DFT results

Compound, Symmetry, System, experimental value, Functional, Workfunction [eV]
(110) tetragonal Nb₄VRu surface, P4/mmm, film thickness 11.2 Å, -, r2SCAN, 4.4
SrMg2InGe, I4mm, "(100) surface, 6.8 Å film", -, r2SCAN, 3.5
(110) bcc Fe surface, -, film thickness 11.8 Å, "work function 5.05 eV (bcc, single crystal, (110) face)", HSE06, 5.0
(001) orthorhombic CrIr₂ surface, Cmcm, film thickness 4.2 Å, -, HSE12, 5.2
(001) cubic NiSbTe surface, P2₁3, film thickness 9.4 Å, -, PBEsol, 4.4
(101̄0) hexagonal Os₂B₃ surface, P6₃/mmc, film thickness 7.6 Å, -, PBEsol, 5.3
(101) tetragonal Nb₂Co₂In surface, P4/mbm, film thickness 4.2 Å, -, PBEsol, 3.8
(112̄0) rhombohedral Ru₂Ni₃Cu₂ surface, R3̄m, film thickness 6.5 Å, -, r²SCAN+rVV10, 4.5